First-principles data

| formula | symmetry | system | functional | remark | result |
|---|---|---|---|---|---|
| Mn2CoPt intermetallic | P4/mmm, tetragonal | - | DFT (PBEsol) | - | spin polarisation in the vicinity of the Fermi level 33.36 %; largest normal-mode wavenumber at the simulation cell's Brillouin-zone center 286.8 1/cm; largest local spin magnetic moment μ_spin 1.497 Bohr magnetons; alloy formation enthalpy from the Pm-3m parent compounds Co3Pt and Mn3Pt -5.050 meV/atom |
| VSnO4 (vanadium tin oxide) | Cmmm, orthorhombic | - | HSE06 hybrid DFT | - | theoretical E_g 2.74 eV |
| CoPtCu | Imm2 | - | EAM (force field) | without LO-TO splitting | top zone-centre optical mode 252 1/cm |
| In2LiSbTe2 | I-4m2, tetragonal | +1.5% biaxial strain in the (110) plane, other dimensions held | TM | - | energy difference ΔE with respect to the unstrained lattice 2.451 meV/atom; average in-plane normal stress (+ tensile, − compressive) 0.950 GPa |
| Cu2MnOSe3Sn | Cm, monoclinic | - | r2SCAN meta-GGA | - | average nearest-neighbor distance at the 4-coordinate O site 2.060 Å |
| FeBiTe | P21/c | - | DFT (PBEsol) | - | isotropic shear modulus μ (Hill approximation) 72.19 GPa; VRH Young's modulus 175.3 GPa; isotropic Poisson ratio (VRH) 0.214; longitudinal sound velocity v_l (polycrystalline) 4.385 km s⁻¹; S-wave velocity of the polycrystalline material 2.645 km s⁻¹; θ_D from the mean sound velocity 315.3 K |
| IrRu intermetallic | Pmma, orthorhombic | - | DFT (PBEsol) | - | bulk modulus K 373 GPa |
| MgSc3C (magnesium scandium carbide) | Pm-3m, cubic | - | vdW-DF-cx | - | atomic volume 19.3 Å³ per atom |
| TiAuB | Cmcm | on the lattice of TiCuB | DFT (PBEsol) | - | D(E) averaged from about 0.2 eV below to about 0.2 eV above E_F 0.303 states/eV per atom |
| CsMgCuSe2 (cesium magnesium copper selenide) | Cmme, orthorhombic | - | MACE-MPA-0 (machine-learned potential) | without LO-TO splitting | top zone-centre optical mode 288 1/cm |
| BiIn2SbTe6 | Pm, monoclinic | +1.5% biaxial strain in the (001) plane | HSE06+D3(BJ) | - | theoretical smallest valence-to-conduction band gap at the same k-point 0.681 eV |
| Sn2CuIn | P4/mmm | - | DFT (PBEsol) | - | basal-plane ρλ 7.734 10⁻¹⁶ Ω m²; ρ × λ parallel to the c axis 7.793 10⁻¹⁶ Ω m²; isotropic Poisson ratio (VRH) 0.448 |
| SrMgTiPt2 | I-4m2 | - | r2SCAN meta-GGA | - | phonon-induced electrical resistivity parallel to the basal plane at 300 K 46.95 μΩ cm; phonon-limited resistivity along the c axis at 300 K 71.18 μΩ cm; e-ph coupling constant 0.338; 300 K electron mean free path 4.151 nm |
| MgScAuPt | P4mm | - | DFT (PBEsol) | - | D(E) averaged from about 0.2 eV below to about 0.2 eV above E_F 0.448 states/eV per atom; mean Fermi velocity ⟨v_F⟩ 6.820 10⁵ m/s; isotropic shear modulus μ (Hill approximation) 39.07 GPa; VRH Young's modulus 105.1 GPa; elastic tensor component C11 140.2 GPa; elastic tensor component C12 105.7 GPa |
| Bi2SiZn | I-42d, tetragonal | - | r2SCAN meta-GGA | without LO-TO splitting | top zone-centre optical mode 305 1/cm |
| YAg2Ga2 intermetallic | I4/mmm, tetragonal | - | HSE06 hybrid DFT | - | lowest zone-center optical phonon frequency (negative if imaginary) 75.46 1/cm |